Simulation summary

Crystal, Theory, Remark, d_min(adatom–Cu) at the lowest-energy adsorption site [angstrom], zad − z_top(clean) at the lowest-energy site [angstrom], net atomic charge from Bader analysis at the most stable site [e], Size of the adatom's Hirshfeld spin moment at its lowest-energy binding site [Bohr magnetons]
single Mo adatom on Cu(111) with Al in a quarter of its top layer, r2SCAN+rVV10, the added element's arrangement is assumed, 2.57, 1.91, 0.40, 4.02